Calculated properties

CH$_{2}$C(C)CH/Ru(0001) adsorption system / RPBE//rev-vdW-DF2 (remark: the same calculation in rev-vdW-DF2 missed its lab check) / formation energy relative to CH$_{4}$(g) and H$_{2}$(g): 5.41 eV
missing N atom near the SiO$_{2}$-on-Si$_{3}$N$_{4}$ interface, 6.2 Å into the amorphous Si3N4 from interface 2, at a site bonded to 3 Si, Fermi level at the VBM of amorphous Si3N4, against N2 molecules / DFT-HSE06 (remark: one site in one model; includes a wider rearrangement of the stack; not converged with the cell's size; not checked against measurements) / E^f (q = +3): 0.98 eV
V_N near the Si$_{3}$N$_{4}$/Si(111) interface, 4.2 Å into the amorphous Si3N4 from interface 2, at a site bonded to 3 Si, Fermi level at the VBM of Si, against N2 molecules / HISS (remark: one site in one model; includes a wider rearrangement of the stack; not converged with the cell's size; not checked against measurements) / E^f (q = 0): 2.93 eV / E^f (q = -1): 5.00 eV
interstitial H near the interface of HfO2/SiO2 on Si(110), 2.7 Å into the amorphous SiO2 from interface 3, the second interface of SiO2 with HfO2, bonded to 1 O at charge +1, bonded to 2 Hf at charge -1, Fermi level at the VBM of Si, against H2 molecules / HISS (remark: one site in one model; not checked against measurements) / E^f (q = 0): 2.27 eV
Ir(CH2CHCCH2) adsorbed on Ir(211) / rev-vdW-DF2 (remark: this method missed its lab check) / formation energy referenced to solid Ir and gas-phase CH$_{4}$ and H$_{2}$: 2.83 eV
C$_{2}$H$_{5}$ adsorbed on Al$_{3}$Sc(111) exposing both Al and Sc atoms / r²SCAN+rVV10//rev-vdW-DF2 (remark: the same calculation in rev-vdW-DF2 missed its lab check) / formation energy relative to CH$_{4}$(g) and H$_{2}$(g): 1.01 eV
Co(CO)/Co(0001) adsorption system / RPBE//rev-vdW-DF2 (remark: the same calculation in rev-vdW-DF2 missed its lab check) / ΔE$_{form}$ (ref. Co(s), CH$_{4}$(g), H$_{2}$O(g), H$_{2}$(g)): 2.61 eV
STHs (O-O peroxide defect, q = +2) in a-In-Zn-O (In/Zn = 1/3), on atoms within a few Å of an O site at the top of the valence band, originally bonded to Zn at 1.96 Å, Zn at 2.03 Å, In at 2.17 Å, In at 2.18 Å, Fermi level at the conduction band minimum, against the perfect film / HISS (remark: a learned potential made the glass; not checked against measurements, and a related check on crystals missed; one site in one model) / defect formation energy E^f[X^q] for q = +2: 3.48 eV
CN/Rh(211) adsorption system / RPBE//rev-vdW-DF2 (remark: the same calculation in rev-vdW-DF2 missed its lab check) / formation energy (gas-phase references: CH$_{4}$, NH$_{3}$, H$_{2}$): 1.94 eV
Al(N(CH3)2)(CH3) adsorbed on W(110) / optB88-vdW//rev-vdW-DF2 (remark: the same calculation in rev-vdW-DF2 missed its lab check) / ΔE$_{form}$ (ref. Al(s), CH$_{4}$(g), NH$_{3}$(g), H$_{2}$(g)): -0.25 eV
molecular N$_{2}$ interstitial defect in amorphous GaZnO (Ga/Zn = 2/1), at a site beside a void where it rests at charge 0 as an N2 molecule, with N bonded to Zn at 2.32 Å, and N bonded to Zn at 2.35 Å, Zn at 2.45 Å, Fermi level at the conduction band minimum, against N2 gas / DFT-r2SCAN (remark: a learned potential made the glass; not checked against measurements; without dispersion; one site in one model; includes a lasting rearrangement of the glass) / defect formation energy E^f[X^q] for q = 0: 0.80 eV
copper dialuminide (CuAl$_{2}$) (I4/mcm), neutral Al vacancy (VAl), rich limits set by the pure elements or spontaneous vacancies, ignoring other compounds / DFT-r2SCAN (remark: not checked against measurements) / energy of formation at Cu-rich chemical potentials: 1.09 eV / energy of formation at Al-rich chemical potentials: 1.32 eV
CH$_{3}$NCH/Cu(111) adsorption system / rev-vdW-DF2 (remark: this method missed its lab check) / formation energy (gas-phase references: CH$_{4}$, NH$_{3}$, H$_{2}$): 2.90 eV
CHNH$_{2}$ on tetragonal MoSi$_{2}$(112) with Si termination / optB88-vdW//rev-vdW-DF2 (remark: the same calculation in rev-vdW-DF2 missed its lab check; the surface itself rearranges) / formation energy (gas-phase references: CH$_{4}$, NH$_{3}$, H$_{2}$): 1.18 eV
amorphous indium gallium oxide (In:Ga = 1:1 in atomic ratio) with interstitial oxygen, at a site where it rests at charge 0 as a peroxide ion, with O bonded to In at 2.24 Å, In at 2.39 Å, In at 2.63 Å, and O bonded to In at 2.13 Å, In at 2.17 Å, Ga at 2.34 Å, Fermi level at the conduction band minimum, against ½O2 / HSE06 (relaxed in HSE06) (remark: a learned potential made the glass; not checked against measurements, and a related check on crystals missed; one site in one model; a lower form of another sort isn't counted) / defect formation energy E^f[X^q] for q = -1: 0.39 eV
CH3CH(CH3)NCHCHNC(CH3)CH3 adsorbed on Al/Co-terminated CoAl(110) / rev-vdW-DF2 (remark: this method missed its lab check) / formation energy (gas-phase references: CH$_{4}$, NH$_{3}$, H$_{2}$): 5.63 eV
AlCp adsorbed on Al-terminated Al3Ti(110) / optB88-vdW//rev-vdW-DF2 (remark: the same calculation in rev-vdW-DF2 missed its lab check) / formation energy (against AlCp(g)): -1.86 eV / formation energy referenced to solid Al and gas-phase CH$_{4}$ and H$_{2}$: 4.73 eV
c-C(CH$_{2}$CH$_{3}$)CH$_{2}$CHCHCHCH/Mo(321) / rev-vdW-DF2 (remark: this method missed its lab check) / formation energy relative to CH$_{4}$(g) and H$_{2}$(g): 4.88 eV
NbH$_{2}$ on the Si-terminated (10-12) surface of NbSi$_{2}$ / r²SCAN+rVV10//rev-vdW-DF2 (remark: the same calculation in rev-vdW-DF2 missed its lab check; the surface itself rearranges) / formation energy relative to Nb(s) and H$_{2}$(g): -0.74 eV
Al(CH3CH(CH2)CH3)2Cp adsorbed on Al-terminated γ-TiAl(110) / rev-vdW-DF2 (remark: this method missed its lab check; some starts fell apart, so it may be short-lived) / E$_{form}$ vs. Al(CH$_{3}$CH(CH$_{2}$)CH$_{3}$)2Cp(g): -0.89 eV / formation energy referenced to solid Al and gas-phase CH$_{4}$ and H$_{2}$: 10.00 eV
CH$_{3}$CCCCH$_{3}$ adsorbed on RhAl(110) exposing both Al and Rh atoms / r²SCAN+rVV10//rev-vdW-DF2 (remark: the same calculation in rev-vdW-DF2 missed its lab check) / formation energy relative to CH$_{4}$(g) and H$_{2}$(g): 5.97 eV
F on O's site in amorphous In-Ga-Zn oxide (In:Ga:Zn = 3:1:2), at an O site originally bonded to Zn at 1.94 Å, Ga at 1.95 Å, Zn at 2.06 Å, In at 2.24 Å, Fermi level at the conduction band minimum, against ½F2 and ½O2 / DFT-r2SCAN (remark: a learned potential made the glass; not checked against measurements; one site in one model; may include the glass's own relaxation) / defect formation energy E^f[X^q] for q = +1: -0.79 eV
CH3C adsorbed on Co/Si-terminated CoSi2(110) / optB88-vdW//rev-vdW-DF2 (remark: the same calculation in rev-vdW-DF2 missed its lab check) / formation energy relative to CH$_{4}$(g) and H$_{2}$(g): 1.63 eV
molecular O$_{2}$ interstitial defect in amorphous InGaO (In/Ga = 1/2), at a site beside a void where it rests at charge 0 as a triplet O2 molecule, with O bonded to In at 2.61 Å, and O bonded to no metal, Fermi level at the conduction band minimum, against O2 gas / HISS (remark: a learned potential made the glass; not checked against measurements, and a related check on crystals missed; without dispersion; one site in one model) / defect formation energy E^f[X^q] for q = 0: 0.86 eV / defect formation energy E^f[X^q] for q = -1: -0.37 eV / defect formation energy E^f[X^q] for q = -2: -1.51 eV